Simulation summary

clean Ru(0001) surface, Cl atom (bonded to 3 Ru of the surface; one of 2 alike) of reacted Cl2 (split into 2 × Cl (on Ru)), at a coverage of 0.99/nm²; r2SCAN ΔSCF on r2SCAN+rVV10 geometries (remark: other products may be lower); BE(Cl 2p3/2) relative to the Fermi edge with single-line experimental calibration: 198.84 eV
hydroxylated monoclinic HfO$_{2}$ ($\bar{1}$11) facet with 2.3 terminal OH and 2.3 μ-OH groups per nm², Cl atom (in Cl3Si; bonded to Si) of reacted SiCl4 (split into Cl3Si (on Hf and O) and Cl (on Hf)), at a coverage of 0.76/nm²; HSE06 ΔSCF on r2SCAN+rVV10 geometries (remark: its lab check passed, but had no case like this; other products may be lower); binding energy E$_{b}$ of the chlorine 2p3/2 level with respect to the vacuum level of the surface without adsorbates (calibrated to one measured line): 204.02 eV
Mo(110) slab with a p(2×1) array of O adatoms in threefold-coordinated hollows (½ monolayer), Cl atom (bonded to 3 Mo of the surface) of reacted SiH2Cl2 (split into ClH2Si (on O) and Cl (on Mo)), at a coverage of 0.89/nm²; r2SCAN ΔSCF on r2SCAN+rVV10 geometries (remark: its lab check passed, but had no case like this; other products may be lower); BE(Cl 2p3/2) relative to the Fermi edge with single-line experimental calibration: 199.08 eV
Ir(111)-(2×2) with 0.25 ML of O in fcc sites, Cl atom (in CH3Cl2Si; bonded to Si, and to Ir of the surface) of reacted SiMeCl3 (split into CH3Cl2Si (on Ir and O) and Cl (on Ir)), at a coverage of 0.98/nm²; PBEsol ΔSCF on r2SCAN+rVV10 geometries (remark: its lab check passed, but had no case like this; other products may be lower); BE(Cl 2p3/2) relative to the Fermi edge with single-line experimental calibration: 199.16 eV
OH-terminated α-cristobalite SiO$_{2}$(101) bearing 4.9 single Si–OH groups per square nanometer, Cl atom (in CH3Cl2HfO; bonded to Hf; Cl-Hf 2.39 Å) of the adsorbed product of the step O-HfCl3* + MeOH → O-HfCl2(OMe)* + HCl (earlier: HfCl4 binds at O-H and loses Cl as HCl), at a coverage of 0.61/nm²; PBEsol ΔSCF on r2SCAN+rVV10 geometries (remark: its lab check passed, but had no case like this; the product may have lower forms); binding energy E$_{b}$ of the chlorine 2p3/2 level with respect to the vacuum level of the surface without adsorbates (calibrated to one measured line): 204.81 eV
bare NiSi (010) substrate (Pnma axes, b < a, c), Cl atom (in CH3Cl2Si; bonded to Si) of reacted SiMeCl3 (split into CH3Cl2Si (on Ni and Si) and Cl (on Si)), at a coverage of 0.89/nm²; PBEsol ΔSCF on r2SCAN+rVV10 geometries (remark: its lab check passed, but had no case like this; the thin slab distorts; the surface is metastable, as it has a lower form; other products may be lower); BE(Cl 2p3/2) relative to the Fermi edge with single-line experimental calibration: 199.45 eV
Si(111), with one H on each top Si atom, Cl atom (in ClMoO2; bonded to Mo) of the adsorbed product of the step Si-H* + MoO2Cl2 → Si-MoO2Cl* + HCl, coverage 0.87 per nm²; PBEsol ΔSCF on r2SCAN+rVV10 geometries (remark: its lab check passed, but had no case like this; the product may have lower forms; less sure, as electrons probably drifted into a level that the hole pulls down); binding energy E$_{b}$ of the chlorine 2p3/2 level with respect to the vacuum level of the surface without adsorbates (calibrated to one measured line): 204.11 eV
amorphous Si3N4 with 4.3 NH2 and 4.3 NH per nm², Cl atom (bonded to Zr; one of 4 alike) of intact adsorbed ZrCl4, coverage 0.86 per nm²; r2SCAN ΔSCF on r2SCAN+rVV10 geometries (remark: its lab check passed, but had no case like this; one small patch, and a learned potential made the glass; the surface is metastable, as it has a lower form); binding energy E$_{b}$ of the chlorine 2p3/2 level with respect to the vacuum level of the surface without adsorbates (calibrated to one measured line): 202.30 eV
Al$_{2}$O$_{3}$ (amorphous, 7.2 surface OH per nm²), Cl atom (bonded to Hf, and to Al of the surface) of intact adsorbed HfCl4, at a coverage of 0.90/nm²; HSE06 ΔSCF on r2SCAN+rVV10 geometries (remark: its lab check passed, but had no case like this; one small patch, and a learned potential made the glass; the surface is metastable, as it has a lower form; a bond of the surface opens); binding energy E$_{b}$ of the chlorine 2p3/2 level with respect to the vacuum level of the surface without adsorbates (calibrated to one measured line): 203.76 eV
bare, unpassivated (001) surface of the C54 polymorph of TiSi$_{2}$, Cl atom (bonded to Ti of the surface; one of 3 alike) of reacted Si2Cl6 (split into Cl2Si2 (on Si and Ti), 3 × Cl (on Ti) and Cl (on Si and Ti)), at a coverage of 0.64/nm²; PBEsol ΔSCF on r2SCAN+rVV10 geometries (remark: its lab check passed, but had no case like this; the thin slab distorts; the surface is metastable, as it has a lower form; other products may be lower); BE(Cl 2p3/2) relative to the Fermi edge with single-line experimental calibration: 197.88 eV
bare NiAl(110), Cl atom (bonded to P; one of 3 alike) of intact adsorbed PCl3, coverage 1.08 per nm²; PBEsol ΔSCF on r2SCAN+rVV10 geometries (remark: its lab check passed, but had no case like this; at best metastable, as a reacted form is lower); BE(Cl 2p3/2) relative to the Fermi edge with single-line experimental calibration: 199.09 eV
bare RuAl(110), Cl atom (in Cl4Mo; bonded to Mo, and to Al of the surface) of reacted MoCl5 (split into Cl4Mo (on Al and Ru) and Cl (on Al and Ru)), coverage 1.00 per nm²; PBEsol ΔSCF on r2SCAN+rVV10 geometries (remark: its lab check passed, but had no case like this; other products may be lower); BE(Cl 2p3/2) relative to the Fermi edge with single-line experimental calibration: 198.70 eV
hydroxylated m-ZrO$_{2}$($\bar{1}$11) at a bridging OH coverage of 4.5 nm⁻², Cl atom (bonded to Zr of the surface; accepting 2 H bonds from O) of reacted HCl (split into Cl (on Zr) and H (on O)), at a coverage of 0.75/nm²; r2SCAN ΔSCF on r2SCAN+rVV10 geometries (remark: its lab check passed, but had no case like this; other products may be lower); binding energy E$_{b}$ of the chlorine 2p3/2 level with respect to the vacuum level of the surface without adsorbates (calibrated to one measured line): 202.89 eV
clean Rh(111) surface, Cl atom (bonded to Si, and to Rh of the surface; one of 4 alike) of intact adsorbed Si2Cl6, at a coverage of 1.01/nm²; r2SCAN ΔSCF on r2SCAN+rVV10 geometries (remark: its lab check passed, but had no case like this; at best metastable, as a reacted form is lower); BE(Cl 2p3/2) relative to the Fermi edge with single-line experimental calibration: 200.15 eV